First-principles data

DD-RSH-CAM gives the Sb vacancy in In3AlSb4 (indium aluminum antimonide) [I-42m, #121] (remark: further charges may be stable) a charge-state transition level (+/-) referenced to the VBM of 0.53 eV, a charge-state transition level (+/-) under the CBM of 0.38 eV, a charge-state transition level (-/3-) referenced to the VBM of 0.88 eV and a charge-state transition level (-/3-) under the CBM of 0.03 eV.